crystal  space group  theory  electrons per atom (filled shells, Mo 4d)  band centre from the Fermi level (filled shells, Mo 4d) [eV]  electrons per atom (filled shells, Cr 3d)  band centre from the Fermi level (filled shells, Cr 3d) [eV]  electrons per atom (filled shells, Al 3p)  band centre from the Fermi level (filled shells, Al 3p) [eV]
MoCr4Al  F-43m  r2SCAN  5.3  -2.58  5.2  -2.31  2.3  -3.65